1. HfNi on amorphous SiO2: r2SCAN meta-GGA (remark: a learned potential made the glass) unrelaxed work of separation 2.071 J/m²
2. TiW on amorphous SiO2: r2SCAN meta-GGA (remark: a learned potential made the glass) unrelaxed work of separation 2.929 J/m²
3. a-SiO2 with a Ta3Pd overlayer: r2SCAN meta-GGA (remark: a learned potential made the glass) unrelaxed work of separation 1.512 J/m²
4. a-SiO2 with a BaPt overlayer: r2SCAN meta-GGA (remark: a learned potential made the glass) unrelaxed work of separation 1.349 J/m²
5. a-SiO2 with a Hf3Sb overlayer: r2SCAN meta-GGA (remark: a learned potential made the glass) unrelaxed work of separation 1.192 J/m²
6. Hf3Pd on amorphous SiO2: r2SCAN meta-GGA (remark: a learned potential made the glass; the effective work function missed its lab check) unrelaxed work of separation 2.339 J/m²
7. a-SiO2 with a Ta3Ca overlayer: r2SCAN meta-GGA (remark: a learned potential made the glass; the effective work function missed its lab check) unrelaxed work of separation 1.970 J/m²
8. a-SiO2 with an IrMo overlayer: r2SCAN meta-GGA (remark: a learned potential made the glass) unrelaxed work of separation 1.339 J/m²
9. a-HfSiO4 with a largely disordered BaCr overlayer, interfacial oxygen 2 nm⁻²: r2SCAN meta-GGA (remark: a learned potential made the glass) unrelaxed work of separation 2.229 J/m²
10. a-SiO2 with a ScW overlayer: r2SCAN meta-GGA (remark: a learned potential made the glass; the effective work function missed its lab check) unrelaxed work of separation 2.816 J/m²
11. a-SiO2 with a LaZr overlayer: r2SCAN meta-GGA (remark: a learned potential made the glass) unrelaxed work of separation 2.027 J/m²
12. a-SiO2 with a Ni3La overlayer: r2SCAN meta-GGA (remark: a learned potential made the glass) unrelaxed work of separation 1.477 J/m²
13. a-SiO2 with an AlHf overlayer: r2SCAN meta-GGA (remark: a learned potential made the glass) unrelaxed work of separation 1.578 J/m²
14. a-SiO2 with a CuZr overlayer: r2SCAN meta-GGA (remark: a learned potential made the glass) unrelaxed work of separation 1.898 J/m²
15. a-SiO2 with a Hf3Ti overlayer: r2SCAN meta-GGA (remark: a learned potential made the glass; the effective work function missed its lab check) unrelaxed work of separation 2.742 J/m²
16. a-SiO2 with a Zr3Pt overlayer: r2SCAN meta-GGA (remark: a learned potential made the glass; the effective work function missed its lab check) unrelaxed work of separation 2.687 J/m²